Ag₂Te₃ (#71); r²SCAN; mean atomic volume 28.8 A^3/atom
Al₂B₅N₅As₂ (#160), P(N) (site 4 of 5), x_P = 5%; r2SCAN+rVV10; a-axis lattice constant 2.823 angstrom; c 59.46 angstrom; average distance from the dopant site to its 4 nearest neighbors 1.855 angstrom; relative change in volume per atom 2.901 %